{"compound": "MoAlScO6", "space_group": "#150", "system": "temperature: 300", "method": "Boltzmann equation in r2SCAN+U", "mean lattice thermal conductivity in r2SCAN+U at 300 K [W/(m K)]": 4.16, "lattice thermal conductivity in its worst direction at 300 K by the Boltzmann equation in r2SCAN+U [W/(m K)]": 3.97, "ratio of the best direction's lattice thermal conductivity to the worst's at 300 K by the Boltzmann equation in r2SCAN+U": 1.14, "mean width of the phonons, as a share of their frequency, in r2SCAN+U at 300 K [%]": 3.0, "share of the lattice thermal conductivity that is tunnelling between modes at 300 K by the Boltzmann equation in r2SCAN+U [%]": 19}